First-principles data

[r2SCAN+rVV10 fit to orders, mean field] RbCoO2 (I-42d, No. 122), transition: Néel: molecular-field Néel point (fit to ordered spin states) = 1219 K
[r2SCAN+U fit to orders] Cs2FeO(PO4) (Cc, No. 9), transition: Néel: molecular-field Néel point (fit to ordered spin states) = 798 K, Weiss constant from a fit to ordered spin states = -836 K, magnon bandwidth W from a fit to the energies of magnetic configurations = 80 meV, spin-wave velocity (total-energy mapping) = 36.8 km s⁻¹
[r2SCAN+rVV10 fit to orders, mean field] RbNiBr3 (Pm-3m, No. 221): molecular-field Néel point (fit to ordered spin states) = 885 K